DFT results

hybrid DFT (HSE06) run on Pt₂La₃Ca in Pmc2₁, No. 26, neutral Ca on the Pt site (next to 2 Ca and 5 La), cell size N_atoms = 24 finished: density of states within about 0.4 eV of the Fermi level = 0.753 states/eV per atom
DFT-PBEsol run on Ni₄PtFe₃ in R-3m, No. 166, neutral Pt on the Fe site, cell size N_atoms = 32 finished: density of states within about 0.4 eV of the Fermi level = 1.073 states/eV per atom, spin polarisation near the Fermi level = -48.86 %, largest spin moment on one atom = 2.667 μB